Calculated properties

MgZnSe2 in R3m, P substituting for Se (next to 3 Mg and 1 Zn), 1 in 14
functional: GGA-PBE
remark: doubtful: the moment doesn't fit the electron count, so bands are partly filled on this k-mesh
net magnetic moment of the simulation cell (spin only): 0.895 Bohr magnetons
max. atomic spin moment ms: 0.167 Bohr magnetons

α-SnS, Ga-on-Sn substitution, with 6.25% gallium
functional: rev-vdW-DF2
remark: doubtful
net magnetic moment of the simulation cell (spin only): 0.333 Bohr magnetons
max. atomic spin moment ms: 0.086 Bohr magnetons

lead aluminum sulfide (PbAl2S4) in Cccm, neutral interstitial H, calculated in a cell of 28 atoms
functional: GGA-PBE
net magnetic moment of the simulation cell (spin only): 1 Bohr magnetons
max. atomic spin moment ms: 0.158 Bohr magnetons

layered Li2MnO3 in C2/m, P-on-O substitution (site 2 of 2), on 1 of 18 sublattice sites
functional: r²SCAN+rVV10
net magnetic moment of the simulation cell (spin only): 1 Bohr magnetons
max. atomic spin moment ms: 2.523 Bohr magnetons

Ge3 N8 Si3 in Pm, neutral Si antisite on the N site (site 8 of 8), calculated in a cell of 28 atoms
functional: PBE+D3(BJ)
remark: doubtful: the moment doesn't fit the electron count, so bands are partly filled on this k-mesh
net magnetic moment of the simulation cell (spin only): 0.500 Bohr magnetons
max. atomic spin moment ms: 0.214 Bohr magnetons

beta-Si3N4 in P63/m, neutral missing Si atom, calculated in a cell of 28 atoms
functional: r²SCAN
remark: doubtful
net magnetic moment of the simulation cell (spin only): 4 Bohr magnetons

InGa3S4 in P3m1, I substituting for S (site 3 of 4), 1 in 16
functional: r²SCAN+D3(BJ)
net magnetic moment of the simulation cell (spin only): 0.998 Bohr magnetons
max. atomic spin moment ms: 0.090 Bohr magnetons

HfSSe in P3m1, neutral Se vacancy (site 2 of 3), 36-atom cell
functional: DFT-LDA
remark: doubtful
net magnetic moment of the simulation cell (spin only): 0.404 Bohr magnetons
max. atomic spin moment ms: 0.098 Bohr magnetons

magnesium cadmium selenide (MgCd2Se3) in P21, Cu-on-Mg substitution, on 1 of 4 sublattice sites
functional: r²SCAN
net magnetic moment of the simulation cell (spin only): 1 Bohr magnetons
max. atomic spin moment ms: 0.358 Bohr magnetons

WSeS in P-6m2, Cl substituting for Se (site 1 of 2), 25% Cl
functional: PBE0
remark: doubtful
net magnetic moment of the simulation cell (spin only): 0.111 Bohr magnetons
max. atomic spin moment ms: 0.090 Bohr magnetons

gallium aluminum arsenide (Ga4Al3As7) in Cm, neutral Al antisite on the As site (site 3 of 7), calculated in a cell of 42 atoms
functional: PBEsol+D3(BJ)
remark: doubtful
net magnetic moment of the simulation cell (spin only): 0.433 Bohr magnetons
max. atomic spin moment ms: 0.028 Bohr magnetons

alpha-quartz GeO2 in P3121, Ga substituting for Ge, 16.7% Ga
functional: r²SCAN
net magnetic moment of the simulation cell (spin only): 1.001 Bohr magnetons
max. atomic spin moment ms: 0.391 Bohr magnetons